{"formula": "Pd2Si on BeTe(110)", "xc": "r²SCAN", "interfacial energy σ [J/m²]": 1.21}